Calculated properties

VASP (PBE) with frozen cores gives unstrained W an unstable stacking-fault energy γ$_{usf}$ of 2.11 J m-2, a (C_11 − C_12)/2 of 156 GPa and a Peierls-Nabarro (P-N) stress τ$_{PN}$ of 1.68 GPa.